| Compound | Symmetry | System | Functional | Average in-plane true stress at 12% biaxial strain [GPa] | Average in-plane true stress at 14% biaxial strain [GPa] | Average in-plane true stress at 16% biaxial strain [GPa] | Average in-plane true stress at 18% biaxial strain [GPa] | Average in-plane true stress at 20% biaxial strain [GPa] | Average in-plane true stress at 22% biaxial strain [GPa] |
|---|---|---|---|---|---|---|---|---|---|
| InAs | F-43m | under equibiaxial tensile strain in the (111) plane, relaxed along the normal | PBEsol | 8.49 | 9.06 | 9.45 | 9.68 | 9.78 | 9.77 |
| SiC | F-43m | under equibiaxial tensile strain in the (110) plane, relaxed along the normal | PBEsol | 41.8 | 44.0 | 45.2 | 45.4 | 44.7 | 43.2 |